Computed values

KVO2(SO4)·3H2O (P21), (001) surface, ending in OH over O; r²SCAN; outward displacement of the outermost H atoms relative to the slab centre: -0.08 Å; outward displacement of the outermost O atoms relative to the slab centre: 0.06 Å
CoRh2Sb(1 1 2) surface (I4/mmm), CoRh2Sb termination above CoRh2Sb; r²SCAN; outward displacement of the outermost Rh atoms relative to the slab centre: -0.15 Å; outward displacement of the outermost Sb atoms relative to the slab centre: 0.15 Å; outward displacement of the outermost Co atoms relative to the slab centre: 0.01 Å
AsBiMnO5(0 1 0) surface (P-1), a half layer of O termination above a half layer of Bi, a half layer of Bi, a half layer of O and O; r2SCAN+U; outward displacement of the outermost O atoms relative to the slab centre: -0.32 Å
C20H28CoNa2O26 (P-1), (111) surface, ending in HO3 over CH5O; r2SCAN+U+rVV10; outward displacement of the outermost H atoms relative to the slab centre: -0.10 Å
AgInSTe(0 1 0) surface (Cc), InTeS termination above Ag; r2SCAN+rVV10; outward displacement of the outermost Te atoms relative to the slab centre: 0.09 Å; outward displacement of the outermost S atoms relative to the slab centre: 0.26 Å; outward displacement of the outermost In atoms relative to the slab centre: -0.61 Å
Ni2P2Zr(1 0 3) surface (I4/mmm), Ni termination above P; r²SCAN; outward displacement of the outermost Ni atoms relative to the slab centre: -0.31 Å
AlMo2W(0 1 0) surface (Ama2), a half layer of Al termination above WMo; r²SCAN; outward displacement of the outermost Al atoms relative to the slab centre: -0.09 Å
Al9Ni2Sr(10-10) surface (P6/mmm), a half layer of SrAl termination above 2 Al; r²SCAN; outward displacement of the outermost Sr atoms relative to the slab centre: -0.15 Å; outward displacement of the outermost Al atoms relative to the slab centre: 0.08 Å
BiGeMnO5(1 1 0) surface (C2/c), O termination above GeO; r2SCAN+U; outward displacement of the outermost O atoms relative to the slab centre: -0.75 Å
P2Pa(1 0 0) surface (P4/nmm), a half layer of P2Pa termination above P2Pa; r²SCAN; outward displacement of the outermost Pa atoms relative to the slab centre: -0.40 Å
LaP2Ru2(0 0 1) surface (I4/mmm), a half layer of La termination above P; r²SCAN; outward displacement of the outermost La atoms relative to the slab centre: -0.42 Å
Ba3O6Sb2(0 1 -1) surface (P-1), Ba termination above O; r²SCAN; outward displacement of the outermost Ba atoms relative to the slab centre: -0.07 Å
Ti(0 2 1) surface (Cmcm), Ti termination above Ti and Ti; r²SCAN; outward displacement of the outermost Ti atoms relative to the slab centre: -0.23 Å
O5V2(0 0 1) surface (C2/m), O termination above V; r²SCAN; outward displacement of the outermost O atoms relative to the slab centre: -0.02 Å
Au4Ho(1 2 1) surface (I4/m), Au4Ho termination above Au4Ho; r²SCAN; outward displacement of the outermost Au atoms relative to the slab centre: 0.07 Å; outward displacement of the outermost Ho atoms relative to the slab centre: -0.02 Å
Fe10O11(1 0 0) surface (P-1), O termination above Fe and FeO; r2SCAN+U; outward displacement of the outermost O atoms relative to the slab centre: -0.09 Å
Mg4Pd3Au (R-3m), (01-18) surface, ending in Mg4Pd3Au over Mg4Pd3Au; r²SCAN; outward displacement of the outermost Mg atoms relative to the slab centre: 0.07 Å; outward displacement of the outermost Pd atoms relative to the slab centre: -0.18 Å; outward displacement of the outermost Au atoms relative to the slab centre: -0.10 Å
SrCuSF (P4/nmm), (102) surface, ending in CuF over SrS; r²SCAN; outward displacement of the outermost F atoms relative to the slab centre: 0.12 Å; outward displacement of the outermost Cu atoms relative to the slab centre: -0.49 Å
EuGa(0 0 1) surface (C2/m), Eu termination above Eu and 2 Ga; r²SCAN; outward displacement of the outermost Eu atoms relative to the slab centre: -0.02 Å
Aurivillius-phase Bi2Nb2O9Sr(1 0 0) surface (Cmc21), a half layer of O termination above Bi; r²SCAN; outward displacement of the outermost O atoms relative to the slab centre: 0.02 Å
Cu3Au-type Pt3Sc(1 1 0) surface, a half layer of Pt termination above ScPt; r²SCAN; outward displacement of the outermost Pt atoms relative to the slab centre: -0.16 Å
Nb4NiP(1 0 0) surface (P4/mcc), a half layer of P termination above Nb; r²SCAN; outward displacement of the outermost P atoms relative to the slab centre: -0.14 Å
F6MnSnZn(10-12) surface (P-31c), 2 F termination above F; r2SCAN+U; outward displacement of the outermost F atoms relative to the slab centre: -0.19 Å
Eu2In(1 0 1) surface (Pnma), In termination above Eu and 2 Eu; r²SCAN; outward displacement of the outermost In atoms relative to the slab centre: -0.21 Å
Al2SeTe2(1 3 0) surface (Imm2), Al termination above Te; r2SCAN+rVV10; outward displacement of the outermost Al atoms relative to the slab centre: -2.06 Å
AlNa3P2(1 2 1) surface (Ibam), Na termination above Na and NaAl; r²SCAN; outward displacement of the outermost Na atoms relative to the slab centre: -0.30 Å
In6Sc5Zr(1 2 3) surface (Immm), In6Sc5Zr termination above In6Sc5Zr; r²SCAN; outward displacement of the outermost Sc atoms relative to the slab centre: -0.02 Å; outward displacement of the outermost In atoms relative to the slab centre: 0.09 Å; outward displacement of the outermost Zr atoms relative to the slab centre: -0.16 Å
GeMg6Sn2(0 0 1) surface (Immm), Mg2Sn termination above Mg2Ge; r²SCAN; outward displacement of the outermost Mg atoms relative to the slab centre: -0.15 Å; outward displacement of the outermost Sn atoms relative to the slab centre: 0.14 Å
HfMoSi(1 0 0) surface (Pnma), Si termination above Mo; r²SCAN; outward displacement of the outermost Si atoms relative to the slab centre: -0.06 Å
Heusler HfNi2Sn(1 0 0) surface, a half layer of Ni termination above HfSn; r²SCAN; outward displacement of the outermost Ni atoms relative to the slab centre: -0.32 Å
TiRuO4 (Cmmm), (010) surface, ending in O over TiRuO2; r²SCAN; outward displacement of the outermost O atoms relative to the slab centre: 0.03 Å
AlAs2Cs3(1 0 -1) surface (P21/c), Cs termination above Cs and 2 Cs; r2SCAN+rVV10; outward displacement of the outermost Cs atoms relative to the slab centre: -0.08 Å